{"compound": "MgZn3S4", "space_group": "Pmn21", "system": "(100) surface, 9.6 Å film", "method": "PBEsol", "IP [eV]": 6.1}
{"compound": "In2GaAs2Sb", "space_group": "Imm2", "system": "(100) surface, 8.8 Å film", "method": "PBEsol", "remark": "doubtful: it includes the strain energy of another functional's geometry", "surface formation energy [J/m²]": 0.5}
{"compound": "YGa₂AlN₄", "space_group": "No. 35", "method": "BLYP", "volume [Å3/atom]": 14}
{"compound": "CoNi₃Si₈", "space_group": "No. 47", "system": "neutral interstitial Co, 24-atom cell, from the pure elements", "method": "MACE-MPA-0 (machine-learned potential)", "formation energy [eV]": -0.2}
{"compound": "ordered Cs₀.₅Rb₀.₅O", "space_group": "No. 44", "method": "PBE+D3(BJ)", "volume [Å3/atom]": 24}
{"compound": "orthorhombic SiP2", "space_group": "Pbam", "system": "sheet, 2 layers", "method": "LDA", "electron affinity (EA) [eV]": 4.5}
{"compound": "La₃BiAl₄O₁₂", "space_group": "No. 229", "method": "MACE-MPA-0 (machine-learned potential)", "max. Γ phonon freq. (computed cell) [1/cm]": 687.0}
{"compound": "Cs₂PbSnBr₂Cl₄", "space_group": "No. 139", "method": "r²SCAN", "volume [Å3/atom]": 37}
{"compound": "Y₃InP₂N₂", "space_group": "No. 123", "method": "SevenNet-0 (machine-learned potential)", "remark": "doubtful: the cell and its end members may not have kept one structure", "Y₃InN₄–Y₃InP₄ mixing energy (Pm3̄m endmembers as reference) [meV per atom]": 291.6}
{"compound": "ordered GeS₀.₅Se₁.₅", "space_group": "No. 5", "method": "PBE", "calculated widest DOS gap near the Fermi level EF [eV]": 1.927, "calculated energy separation between the highest filled and lowest empty states [eV]": 1.927}
{"compound": "SnWS2TeSe", "space_group": "P3m1", "method": "vdW-DF-cx", "N(E) within ~0.4 eV of EF [states/eV per atom]": 0.244}
{"compound": "PtNiSi", "space_group": "No. 119", "method": "SevenNet-0 (machine-learned potential)", "G_VRH [GPa]": 27.56, "E_VRH [GPa]": 78.73, "second-order elastic constant C11 [GPa]": 212.1, "second-order elastic constant C12 [GPa]": 169.4, "second-order elastic constant C44 [GPa]": 32.68, "ν_VRH": 0.428}
{"compound": "(112̄0) hexagonal ZnTiO₃ surface", "system": "7.6 Å film", "method": "PBEsol", "nearest-neighbor distance averaged over all atoms [Å]": 1.881, "distance between the top and bottom atomic planes of the slab [Å]": 6.619, "shortest nearest-neighbor distance [Å]": 1.810}
{"compound": "SrBa₂F₆", "space_group": "No. 164", "method": "PBE", "volume [Å3/atom]": 20}
{"compound": "TaMoSe₄", "space_group": "No. 59", "system": "sheet, 1 layer", "method": "PBE+D3(BJ)", "energy of cleavage [J/m²]": 0.6}
{"compound": "(112̄0) AgCu surface", "space_group": "No. 156", "system": "5.5 Å film", "method": "LDA", "remark": "doubtful: it includes the strain energy of another functional's geometry", "surface formation energy [J/m²]": 1.5}